AuFeKI₅ (C2/c) | r²SCAN+U+rVV10 | gold electric field gradient (V_zz) -33.6 ×10²¹ V/m² | Au quadrupolar asymmetry parameter η_Q 0.23 | absolute value of eQV_zz/h at the gold nucleus 445 MHz | highest pure quadrupole resonance frequency of gold 224 MHz
InPtPd₆ (C2/m) | r2SCAN | platinum electric field gradient (V_zz) -7.17 ×10²¹ V/m² | Pt quadrupolar asymmetry parameter η_Q 0.40
NiAuSe4 (P2/m) | r2SCAN | gold electric field gradient (V_zz) 23.8 ×10²¹ V/m² | Au quadrupolar asymmetry parameter η_Q 0.36
Ga₃PtHf₄ (Pmm2) | r2SCAN | platinum electric field gradient (V_zz) -15.3 ×10²¹ V/m² | Pt quadrupolar asymmetry parameter η_Q 0.56
ordered Ba₀.₅Sr₀.₅Au₂ (Immm) | r2SCAN | gold electric field gradient (V_zz) 26.8 ×10²¹ V/m² | Au quadrupolar asymmetry parameter η_Q 0.07 | absolute value of eQV_zz/h at the gold nucleus 354 MHz | highest pure quadrupole resonance frequency of gold 177 MHz
AlGa₂CuIr₂Ti₃ (Amm2) | r2SCAN | iridium electric field gradient (V_zz) 18.0 ×10²¹ V/m² | Ir quadrupolar asymmetry parameter η_Q 0.35 | absolute value of eQV_zz/h at the iridium nucleus 355 MHz | highest pure quadrupole resonance frequency of iridium 181 MHz
Cu₂PtHf₃ (P3̄m1) | r2SCAN | platinum electric field gradient (V_zz) 8.29 ×10²¹ V/m² | Pt quadrupolar asymmetry parameter η_Q 0.00
Sc2IrAuC (P4/mmm) | r2SCAN | iridium electric field gradient (V_zz) -63.5 ×10²¹ V/m² | Ir quadrupolar asymmetry parameter η_Q 0.00
Al₃Au₂La₂ (C2/m) | r2SCAN | gold electric field gradient (V_zz) 13.3 ×10²¹ V/m² | Au quadrupolar asymmetry parameter η_Q 0.07
AlYSr (Cmcm) | r2SCAN | strontium electric field gradient (V_zz) -4.04 ×10²¹ V/m² | Sr quadrupolar asymmetry parameter η_Q 0.38 | absolute value of eQV_zz/h at the strontium nucleus 29.8 MHz | highest pure quadrupole resonance frequency of strontium 4.91 MHz | yttrium electric field gradient (V_zz) 5.63 ×10²¹ V/m² | Y quadrupolar asymmetry parameter η_Q 0.21
Pt₄HfLa₂Si₃ (P4̄m2) | r2SCAN | hafnium electric field gradient (V_zz) 18.6 ×10²¹ V/m²
IrZr₆Se₂ (P6̄2m) | r2SCAN | iridium electric field gradient (V_zz) 30.9 ×10²¹ V/m² | Ir quadrupolar asymmetry parameter η_Q 0.00 | absolute value of eQV_zz/h at the iridium nucleus 609 MHz | highest pure quadrupole resonance frequency of iridium 304 MHz
IrNi (R3̄m) | r2SCAN | iridium electric field gradient (V_zz) 5.61 ×10²¹ V/m² | Ir quadrupolar asymmetry parameter η_Q 0.00
C₅H₃Cl₂HgI₂N (C2/c) | r²SCAN+rVV10 | mercury electric field gradient (V_zz) -40.2 ×10²¹ V/m² | Hg quadrupolar asymmetry parameter η_Q 0.47 | absolute value of eQV_zz/h at the mercury nucleus 376 MHz | highest pure quadrupole resonance frequency of mercury 195 MHz
Ir₄YB₄ (P4₂/n) | r2SCAN | iridium electric field gradient (V_zz) 11.8 ×10²¹ V/m² | Ir quadrupolar asymmetry parameter η_Q 0.82 | absolute value of eQV_zz/h at the iridium nucleus 233 MHz | highest pure quadrupole resonance frequency of iridium 129 MHz
AuCu₄Ge (Imma) | r2SCAN | gold electric field gradient (V_zz) -7.85 ×10²¹ V/m² | Au quadrupolar asymmetry parameter η_Q 0.25 | absolute value of eQV_zz/h at the gold nucleus 104 MHz | highest pure quadrupole resonance frequency of gold 52.5 MHz